First-principles data

We ran GGA-PBEsol on Al2Au2MgBa (P-3m1) and found that its average volume per atom is 23 Å³ per atom.
We ran MACE-MPA-0 (machine-learned potential) on Li2W3 (I4/mmm) and found that its average volume per atom is 16 Å³ per atom.